First-principles data

1. (010) monoclinic Li3Al2GaO6 surface (space group #12), 8.5 Å film: DFT (PBEsol) electron affinity χ 2.66 eV
2. (010) orthorhombic GeSi5 surface (space group #44), 11.6 Å film, hydrogen-capped: DFT (PBE) electron affinity χ 3.64 eV
3. rhombohedral Zn2PBr (space group #160), sheet, 2 layers: PBE+D2 (remark: doubtful) electron affinity χ 4.02 eV
4. Li3PS4 (space group I-42m), (100) surface, 8.4 Å film: HSE06@PBE electron affinity χ 3.44 eV
5. ScGaAlN3 (space group Imm2), (010) surface, 4.3 Å film: RPBE electron affinity χ 2.26 eV
6. Zr2PtSe2S4, sheet: DFT (r2SCAN) electron affinity χ 4.96 eV
7. (110) beta-Mn2V2O7 surface (space group #12), 15.3 Å film: PBE+U electron affinity χ 4.49 eV [expt.: Mn2V2O7 (phase not stated): electron affinity = 3.9 eV (intrinsically n-doped film, UPS and optical gap)]
8. (11-20) rhombohedral Ca2NI surface (space group #166), 3.8 Å film: DFT (PBEsol) electron affinity χ 1.95 eV
9. (100) orthorhombic SrI2 surface (space group #62), 18.9 Å film: HSE06@PBE electron affinity χ 2.14 eV
10. (10-10) trigonal ScInAl2O6 surface (space group #164), 8.4 Å film: DFT (PBEsol) electron affinity χ 3.91 eV
11. SnSiO4 (space group Pc), (010) surface, 16.0 Å film: LAK electron affinity χ 5.36 eV
12. Gd2O2Se (space group P-3m1), (11-20) surface, 7.7 Å film: DFT (PBEsol) electron affinity χ 2.71 eV
13. InS (space group C2/m), sheet, 1 layer: PBE+D3(BJ) electron affinity χ 3.72 eV
14. chalcopyrite AgGaS2 (space group I-42d), (110) surface, 4.1 Å film: DFT (PBE) electron affinity χ 3.84 eV
15. (11-20) rhombohedral Ga2NAs surface (space group #160), 3.6 Å film: DFT (PBE) electron affinity χ 3.51 eV
16. (110) zinc-blende Si0.5Ge0.5 surface, 17.6 Å film, hydrogen-capped: rSCAN electron affinity χ 3.56 eV
17. AlSb, (110) film, about 9 Å thick: PBEsol+D3 electron affinity χ 4.26 eV
18. WO2F2, sheet: DFT (PBEsol) electron affinity χ 6.07 eV
19. (110) chalcopyrite ZnSnP2 surface (space group #122), 4.0 Å film: HSE06@PBE electron affinity χ 3.99 eV [expt.: ZnSnP2 (chalcopyrite, I-42d): electron affinity = 4.25 eV]
20. Al2TeSe (space group R3m), sheet, 4 layers: r2SCAN+D3(BJ) (remark: doubtful) electron affinity χ 4.25 eV
21. ordered In0.5Ga0.5Te, sheet: DFT (PBE) (remark: doubtful) electron affinity χ 3.84 eV
22. monoclinic Sb2OTe2 (space group #12), sheet, 2 layers: PBE+D3(BJ) electron affinity χ 4.11 eV
23. (110) tetragonal YScN2 surface (space group #123), 16.5 Å film: BLYP electron affinity χ 2.85 eV
24. (11-20) ZnGeO3 ilmenite surface, 7.5 Å film: vdW-DF electron affinity χ 5.06 eV